compound  space group  case  theory  remark  result
Ge2Sc2S2Te3  #8  pressure: 1.5 GPa  WC  -  computed direct band gap 0.418 eV
LuNbO4  P-4m2  at 5 GPa  GW (G₀W₀@PBE)  doubtful: the step to a band edge, which was taken from another method's bands, may not hold here  computed energy band gap 1.03 eV
Ti3MoSi3Ge  #25  -  PET-MAD-S 1.6 (machine-learned potential)  without LO-TO splitting  highest Γ-point phonon frequency 410 cm⁻¹
Zr2VWMn4  #166  -  r²SCAN  -  density of states N(E) averaged over approximately E_F ± 0.2 eV 0.525 states/eV per atom